orthorhombic SrLuCuS$_{3}$(130) surface (Cmcm); RPBE; oxygen adsorption energy calculated with the RPBE functional 1.52 eV; CO adsorption energy (RPBE) -0.50 eV; RPBE adsorption energy difference ΔE_O − ΔE_CO 2.03 eV
hexagonal MnCoGe(0001) surface (P6$_{3}$mc); RPBE; oxygen adsorption energy calculated with the RPBE functional 0.453 eV
orthorhombic ordered Zr$_{0.75}$Ti$_{0.25}$C(201) surface (Cmmm); RPBE; oxygen adsorption energy calculated with the RPBE functional -0.209 eV
monoclinic MnCo$_{3}$B$_{4}$(012) surface (Pm); RPBE; oxygen adsorption energy calculated with the RPBE functional -0.662 eV
cubic Ni$_{3}$CdN(100) surface (Pm-3m); RPBE; oxygen adsorption energy calculated with the RPBE functional 0.69 eV
monoclinic LiPd$_{3}$Si$_{2}$(100) surface (P2$_{1}$/m); RPBE; oxygen adsorption energy calculated with the RPBE functional -0.73 eV
FeCo5 (Cmmm), (131) surface, slab: large; RPBE; oxygen adsorption energy calculated with the RPBE functional -0.144 eV
tetragonal Ta$_{2}$Mo (I4/mmm); RPBE (remark: −2.23 eV on another face); oxygen adsorption energy calculated with the RPBE functional -1.95 eV
FeCo4Al (C2/m), (310) surface; RPBE; oxygen adsorption energy calculated with the RPBE functional -0.442 eV
monoclinic Ni$_{2}$InGe (P2$_{1}$/m); RPBE (remark: +0.43 eV on another face); oxygen adsorption energy calculated with the RPBE functional 0.913 eV
Ta2GaC MAX phase (P63/mmc), slab: large; RPBE; oxygen adsorption energy calculated with the RPBE functional -2.26 eV
monoclinic Sm$_{3}$Pt$_{8}$Ge$_{3}$(112) surface (C2/m), slab: large; RPBE; oxygen adsorption energy calculated with the RPBE functional -0.59 eV
orthorhombic ZrNbB$_{2}$(001) surface (Amm2); RPBE; oxygen adsorption energy calculated with the RPBE functional -1.884 eV
Th2Cu2Sn (P4/mbm), (201) surface; RPBE; oxygen adsorption energy calculated with the RPBE functional -2.67 eV; CO adsorption energy (RPBE) -1.57 eV; RPBE adsorption energy difference ΔE_O − ΔE_CO -1.11 eV
monoclinic Li$_{2}$FeGaO$_{4}$(010) surface (Pc); RPBE; oxygen adsorption energy calculated with the RPBE functional 1.32 eV
CaBi2Se4 (R-3m), (0001) surface; RPBE; oxygen adsorption energy calculated with the RPBE functional 2.34 eV; sulfur adsorption energy calculated with the RPBE functional 1.31 eV; oxygen adsorption energy minus sulfur adsorption energy calculated with the RPBE functional 1.028 eV
tetragonal LiScSb(111) surface (P4/nmm); RPBE; oxygen adsorption energy calculated with the RPBE functional -2.318 eV
tetragonal Mo$_{3}$Si$_{4}$(001) surface (I4/mmm), slab: large; RPBE; oxygen adsorption energy calculated with the RPBE functional -0.23 eV
hexagonal MnRhAs(11-21) surface (P-62m); RPBE; oxygen adsorption energy calculated with the RPBE functional 0.073 eV
orthorhombic Fe$_{5}$Ga$_{3}$(221) surface (Cmmm); RPBE; oxygen adsorption energy calculated with the RPBE functional -0.18 eV; carbon adsorption energy calculated with the RPBE functional 2.21 eV; carbon adsorption energy minus oxygen adsorption energy calculated with the RPBE functional 2.395 eV
CaMgPd (Pnma), (101) surface; RPBE; oxygen adsorption energy calculated with the RPBE functional -1.96 eV; carbon adsorption energy calculated with the RPBE functional 3.25 eV; carbon adsorption energy minus oxygen adsorption energy calculated with the RPBE functional 5.208 eV
rhombohedral La$_{2}$Zn$_{12}$Al$_{5}$(10-11) surface (R-3m); RPBE; oxygen adsorption energy calculated with the RPBE functional -0.97 eV; CO adsorption energy (RPBE) -0.47 eV; RPBE adsorption energy difference ΔE_O − ΔE_CO -0.50 eV
MnCo5Ga2 (I4/mmm), (100) surface; RPBE; oxygen adsorption energy calculated with the RPBE functional -0.28 eV
orthorhombic K$_{2}$SiAs$_{2}$(010) surface (Ibam); RPBE (remark: relaxed again to a volume 11% larger than its try's); oxygen adsorption energy calculated with the RPBE functional 0.27 eV; CO adsorption energy (RPBE) -0.13 eV; RPBE adsorption energy difference ΔE_O − ΔE_CO 0.40 eV
full-Heusler Co$_{2}$MnSn(110) surface; RPBE; oxygen adsorption energy calculated with the RPBE functional -0.441 eV
CsCl-type VFe(110) surface; RPBE; oxygen adsorption energy calculated with the RPBE functional -2.035 eV
YNiBC (P4/nmm), (111) surface, slab: large; RPBE; oxygen adsorption energy calculated with the RPBE functional -0.832 eV
orthorhombic CaNi$_{5}$B$_{2}$ (Immm); RPBE; oxygen adsorption energy calculated with the RPBE functional -1.22 eV
monoclinic Na$_{2}$PbNiO$_{4}$(111) surface (P2/m); RPBE (remark: relaxed again to a volume 9% larger than its try's); oxygen adsorption energy calculated with the RPBE functional 2.96 eV; chlorine adsorption energy calculated with the RPBE functional -0.46 eV; oxygen adsorption energy minus chlorine adsorption energy calculated with the RPBE functional 3.42 eV
GdMgNi4 (F-43m), (111) surface; RPBE; oxygen adsorption energy calculated with the RPBE functional -1.36 eV; OH adsorption energy (RPBE) -1.40 eV; RPBE adsorption energy difference ΔE_O − ΔE_OH 0.04 eV
trigonal BiPt$_{2}$Te$_{3}$(0001) surface (P-3m1); RPBE (remark: relaxed again to a volume 9% larger than its try's); oxygen adsorption energy calculated with the RPBE functional 1.695 eV; OOH adsorption energy (RPBE) 3.78 eV; RPBE adsorption energy difference ΔE_O − ΔE_OOH -2.09 eV
orthorhombic Pd$_{3}$Te$_{2}$(130) surface (Cmcm), slab: large; RPBE; oxygen adsorption energy calculated with the RPBE functional 2.287 eV